Calculated properties

formula & case & theory & remark & min(apc, bpc, cpc) [Å] & pseudocubic lattice parameter bpc, with apc ≤ bpc ≤ cpc [Å] & max(apc, bpc, cpc) [Å] \\
\hline
non-polar orthorhombic (Pbcn) ZrO2 with N on 3.12% of the anion sites and Cl on 3.12% of the anion sites & Zr₃₂O₆₀N₂Cl₂ cell at its equilibrium lattice parameters & r2SCAN+rVV10 & not checked against measurements & 5.052 & 5.226 & 5.663 \\
Sc-doped antipolar orthorhombic Pbca Hf₀.₇₅Zr₀.₂₅O₂ with 12.5% Sc on the cation sites and 3.12% charge-compensating O vacancies on the O sites & fully relaxed Hf₂₁Zr₇Sc₄O₆₂ supercell, one special quasi-random structure & DFT (LDA) & not checked against measurements & 4.970 & 5.035 & 5.143 \\
Ca/Mo co-substituted HfO₂ (monoclinic, P21/c) with cation fractions of 3.12% and 3.12%, respectively & fully relaxed Hf₃₀CaMoO₆₄ supercell, one special quasi-random structure & r2SCAN+rVV10 & not checked against measurements & 5.093 & 5.189 & 5.254 \\
tetragonal (P42/nmc) HfO2 with S on 6.25% of the anion sites & stress-free, Hf32O60S4 cell & DFT (LDA) & not checked against measurements; the tetragonal cell is distorted, and is tetragonal only on average & 5.092 & 5.100 & 5.213 \\
Y-doped Pbcn HfO₂ (6.25 cat.% Y) with compensating O vacancies on 1.56% of O sites & Hf₃₀Y₂O₆₃ SQS supercell, one configuration, matched to the polar phase's (111) plane at +3% biaxial strain, own lowest-energy orientation & r2SCAN+rVV10 & not checked against measurements & 5.047 & 5.212 & 5.538 \\
calcium and niobium co-doped ZrO₂, antipolar orthorhombic phase (Pbca), at 6.25% and 12.5% of cation sites, respectively & fully relaxed Zr₂₆Nb₄Ca₂O₆₄ supercell, one special quasi-random structure & DFT-PBEsol & not checked against measurements & 5.015 & 5.074 & 5.245 \\
Er-doped antipolar orthorhombic Pbca Hf₀.₅Zr₀.₅O₂ with 6.25% Er on the cation sites and 1.56% charge-compensating O vacancies on the O sites & Hf₁₅Zr₁₅Er₂O₆₃ SQS supercell, one configuration, matched to the polar phase's (111) plane at -2% biaxial strain, own lowest-energy orientation & DFT-PBEsol & not checked against measurements & 4.987 & 5.052 & 5.206 \\
Er-doped antipolar orthorhombic Pbca HfO₂ with 6.25% Er on the cation sites and 1.56% charge-compensating O vacancies on the O sites & Hf₃₀Er₂O₆₃ SQS supercell, one configuration, matched to the polar phase's (111) plane at +2% biaxial strain, own lowest-energy orientation & DFT-r2SCAN & not checked against measurements & 5.099 & 5.121 & 5.277 \\
HfO₂, tetragonal, S.G. P42/nmc, cation sites 3.12% Y and 3.12% V & fully relaxed Hf₃₀YVO₆₄ supercell, one special quasi-random structure & DFT-HSE06 & not checked against measurements; the tetragonal cell is distorted, and is tetragonal only on average & 5.072 & 5.088 & 5.218 \\
tetragonal (P42/nmc) ZrO2 with C on 3.12% of the anion sites and compensating vacancies on 3.12% of the O sites & stress-free, Zr32C2O60 cell & r2SCAN+rVV10 & not checked against measurements & 5.095 & 5.102 & 5.157 \\
polar orthorhombic HfO₂ (space group 29) with cation-site Sc at 6.25% and compensating O vacancies on 1.56% of the O sublattice & Hf₃₀Sc₂O₆₃ SQS supercell, one configuration, matched to the polar phase's (001) plane at +1% biaxial strain, own lowest-energy orientation & DFT (LDA) & not checked against measurements & 4.950 & 5.027 & 5.226 \\
tetragonal (P42/nmc) HfO2 with Al on 6.25% of the cation sites and W on 3.12% of the cation sites & stress-free, one quasi-random Hf29Al2WO64 cell & DFT (LDA) & not checked against measurements; the tetragonal cell is distorted, and is tetragonal only on average & 4.990 & 5.007 & 5.142 \\
magnesium and tantalum co-doped HfO₂, antipolar orthorhombic phase (Pbca), at 3.12% and 6.25% of cation sites, respectively & fully relaxed Hf₂₉Ta₂MgO₆₄ supercell, one special quasi-random structure & r2SCAN+rVV10 & not checked against measurements & 4.979 & 5.039 & 5.208 \\
La-doped antipolar orthorhombic Pbca ZrO₂ with 6.25% La on the cation sites and 1.56% charge-compensating O vacancies on the O sites & Zr₃₀La₂O₆₃ SQS supercell, one configuration, matched to the polar phase's (111) plane at +3% biaxial strain, own lowest-energy orientation & DFT (LDA) & not checked against measurements & 5.111 & 5.112 & 5.281 \\
ZrO₂, tetragonal, S.G. P42/nmc, cation sites 3.12% Ge and 3.12% Ce & fully relaxed Zr₃₀GeCeO₆₄ supercell, one special quasi-random structure & DFT-r2SCAN & not checked against measurements & 5.097 & 5.101 & 5.231 \\
aluminum and molybdenum co-doped HfO₂, antipolar orthorhombic phase (Pbca), at 12.5% and 6.25% of cation sites, respectively & fully relaxed Hf₂₆Al₄Mo₂O₆₄ supercell, one special quasi-random structure & DFT-PBEsol & not checked against measurements & 4.949 & 5.003 & 5.171 \\
antipolar orthorhombic (Pbca) HfO2 with Eu on 18.8% of the cation sites and compensating vacancies on 4.69% of the O sites & stress-free, one quasi-random Hf26Eu6O61 cell & DFT-PBEsol & not checked against measurements; a more distorted form of the stress-free antipolar phase is lower & 5.101 & 5.138 & 5.234 \\
non-polar orthorhombic (Pbcn) ZrO2 with S on 6.25% of the anion sites & Zr₃₂O₆₀S₄ cell at its equilibrium lattice parameters & DFT-r2SCAN & not checked against measurements & 5.080 & 5.280 & 5.720 \\
P42/nmc tetragonal Hf₀.₅Zr₀.₅O₂:(Al,F), Al on 6.25% of cation sites, F on 3.12% of anion sites & fully relaxed Hf₁₅Zr₁₅Al₂O₆₂F₂ supercell, one special quasi-random structure & DFT (LDA) & not checked against measurements & 5.005 & 5.009 & 5.120 \\
Nd-doped antipolar orthorhombic Pbca ZrO₂ with 6.25% Nd on the cation sites and 1.56% charge-compensating O vacancies on the O sites & Zr₃₀Nd₂O₆₃ SQS supercell, one configuration, matched to the polar phase's (111) plane at 0% biaxial strain, own lowest-energy orientation & DFT-r2SCAN & not checked against measurements & 5.076 & 5.134 & 5.295 \\
Gd-doped antipolar orthorhombic Pbca ZrO₂ with 12.5% Gd on the cation sites and 3.12% charge-compensating O vacancies on the O sites & Zr₂₈Gd₄O₆₂ SQS supercell, one configuration, matched to the polar phase's (111) plane at +2% biaxial strain, own lowest-energy orientation & DFT-r2SCAN & not checked against measurements & 5.154 & 5.211 & 5.316 \\
Ga-doped Pbcn Hf₀.₇₅Zr₀.₂₅O₂ (12.5 cat.% Ga) with compensating O vacancies on 3.12% of O sites & fully relaxed Hf₂₁Zr₇Ga₄O₆₂ supercell, one special quasi-random structure & DFT-r2SCAN & not checked against measurements & 4.917 & 5.197 & 5.669 \\
Ca-doped antipolar orthorhombic Pbca HfO₂ with 6.25% Ca on the cation sites and 3.12% charge-compensating O vacancies on the O sites & Hf₃₀Ca₂O₆₂ SQS supercell, one configuration, matched to the polar phase's (111) plane at 0% biaxial strain, own lowest-energy orientation & DFT-r2SCAN & not checked against measurements & 5.015 & 5.104 & 5.253 \\
antipolar orthorhombic (Pbca) Hf0.75Zr0.25O2 with Gd on 6.25% of the cation sites and compensating vacancies on 1.56% of the O sites & stress-free, one quasi-random Hf23Zr7Gd2O63 cell & DFT-PBEsol & not checked against measurements & 5.033 & 5.078 & 5.243 \\